DFT results

Crystal, Space group, Case, expt., Method, Remark, Result
Cs2LiVS4, Fddd, -, -, PBE, -, theoretical VBM–CBM gap 1.61 eV
LaAs, F-43m, -, "LaAs (NaCl structure, Fm-3m): formation enthalpy = -73 kcal/mol", SevenNet-0 (machine-learned potential), -, formation energy -1.10 eV/atom
CoNi3Si8, Pmmm, under 10 GPa, -, PBEsol, -, average volume per atom 12.1 Å³ per atom
Sb2Te3, R-3m, "(0001)-plane biaxial strain: +2%, cell clamped out of plane", -, PBEsol+D3, -, total energy per atom referenced to zero strain 7.659 meV per atom; half-trace of the in-plane stress tensor (compression negative) 2.085 GPa
BaCoSO, Cmcm, ferromagnetic (001) planes stacked antiferromagnetically, -, PBE, -, magnetic moment 0.00 μB per atom
La3Si7, Cmmm, -, -, PBEsol, -, density of states within about 0.2 eV of the Fermi energy 0.508 states/eV per atom
La2LuAl3O9, Cmmm, at 1.5 GPa, -, r2SCAN, -, lattice parameter a 5.287 Å; b 15.83 Å; unit cell dimension c 3.733 Å; crystallographic density D_x 7.205 g/cm^3; mean NN distance 2.010 Å; shortest Al–neighbor distance in the first coordination shell 1.856 Å
Ba2SrZr3O9, P-3m1, -, -, SevenNet-l3i5 (machine-learned potential), -, Hill-averaged shear modulus G_H 85.39 GPa; polycrystalline Young's modulus (Hill) 215.4 GPa; elastic tensor component C11 261.8 GPa; elastic tensor component C12 89.50 GPa; elastic tensor component C13 100.0 GPa; elastic tensor component C33 249.6 GPa
B2NAs, P3m1, on the lattice of B2NP, -, rev-vdW-DF2, doubtful, density of states within about 0.2 eV of the Fermi energy 0.053 states/eV per atom
Nb7MoN8, Pmm2, (010) in-plane biaxial strain of +1.6%, -, r2SCAN, -, maximum distance from N to its first-shell neighbors 2.243 Å; strain along the (010) plane normal -0.840 %
LiYInP2, Pmmm, in the LiYAgP2 lattice, -, PBEsol, "doubtful: the k-mesh, or the interpolation on it, may be too coarse", density of states within about 0.2 eV of the Fermi energy 0.343 states/eV per atom
monoclinic BaBiO3, C2/m, +0.5% biaxial strain in the (001) plane, -, PBEsol, -, theoretical VBM–CBM gap 0.00 eV
FeNi2TeO6, R3, -, -, PBE, not the ground state, theoretical VBM–CBM gap 0.00 eV
In2PI, R3m, under 2 GPa, -, PBE+D3(BJ), -, lattice parameter a 4.113 Å; unit cell dimension c 25.37 Å; crystallographic density D_x 5.194 g/cm^3; mean NN distance 2.732 Å; shortest I–neighbor distance in the first coordination shell 3.034 Å; maximum distance from I to its first-shell neighbors 3.034 Å
Cd5SeTe4, I4/mmm, -, -, rev-vdW-DF2, -, lowest optical-branch frequency at the BZ center (negative for an imaginary mode) 25.81 1/cm
MnFe2, C2/m, -, -, PBEsol, -, density of states within about 0.4 eV of the Fermi energy 1.161 states/eV per atom; maximum site-projected spin moment 1.449 μB
K3TaNb2O9, P4/mmm, +3.38% shear strain between [001] and [110], -, r2SCAN, -, theoretical VBM–CBM gap 1.95 eV
FeNiN, P4/mmm, (001) in-plane biaxial strain of +0.5%, -, r2SCAN, -, magnetic moment 0.96 μB per atom
InGa2AlO6, Cm, (001) in-plane biaxial strain of -0.8%, -, MACE-MPA-0 (machine-learned potential), -, average volume per atom 11.5 Å³ per atom
Rb4Ca3CdCl12, Im-3m, "ε_[001] = +0.75%, uniaxial", -, PBEsol, -, CBM effective mass 0.45 m0
V3As2Se3, P-62m, "+1.5% shear, axes [0001] and [1-100]", -, PBEsol, not the ground state, density of states within about 0.2 eV of the Fermi energy 0.781 states/eV per atom; spin polarization around the Fermi energy 38.27 %; maximum site-projected spin moment 0.927 μB; total energy per atom referenced to zero strain 0.218 meV per atom; τ 0.286 GPa
Cr7HgO12, R-3, -, -, PBE+U, -, average volume per atom 10.4 Å³ per atom
SnC, Pnnm, -, -, SevenNet-l3i5 (machine-learned potential), without LO-TO splitting, highest Γ-point phonon frequency 1163 1/cm
Zr4Co7Ge6, Im-3m, (001) in-plane biaxial strain of +0.8%, -, LDA, -, density of states within about 0.4 eV of the Fermi energy 0.522 states/eV per atom